DFT results

RPBE + defect scattering theory run on CuAl (space group C2/m), off-center Cl on Cu's site, the 4i Cu site whose nearest neighbor is Al at 2.38 Å, cell with β = 125° (remark: not checked against measurements; a host atom left its site as it relaxed) finished: Tr(Δρ0)/(3c) (c → 0) = 21.6 μΩ cm per at.%
CCSD(T)//ωB97X-D3(BJ) run on I⁻ formation from gaseous MoClI by electron-induced ion-pair dissociation, leaving MoCl⁺ (remark: not checked against measurements) finished: thermochemical threshold at 0 K = 7.83 eV
PBEsol run on (111) face of silicon with one hydrogen atom chemisorbed on each outermost atom, band of the skeletal bend at N bonded to two C and Hf (mixed with the skeletal bend at Hf bonded to three N and Si; 3 modes per cell) at the reacting site after the step Si-H* + Hf(NEtMe)4 → Si-Hf(NEtMe)3* + HNEtMe, in-plane cell area of 1.2 nm² (remark: the product may have lower forms) finished: intensity-weighted mean harmonic frequency = 403 cm^-1
r2SCAN run on amorphous InGaZnO4 of low density (5.24 g/cm³), Zn atom (bonded to 4 O; to 5 O without the defect; 2.55 Å from the defect) at an O vacancy holding one H (charge -1; as H on metal; the missing O was bonded to 2 In and 1 Zn; nearest metals In at 1.6 Å, In at 1.8 Å, Zn at 2.2 Å, Zn at 2.6 Å and In at 3.4 Å) (remark: not checked against measurements; a learned potential made the glass; metals trap two of the electrons, and in HSE06 such forms are almost never as stable as charge +1; without the cell's charged background, about 0.2 eV higher per unit of positive charge; with the core hole its sign may differ) finished: Zn 1s binding energy shift without final-state effects, relative to the Zn average in the defect-free film = -0.14 eV, initial-state Zn 1s core-level binding energy shift relative to the same atom in the defect-free structure = 0.41 eV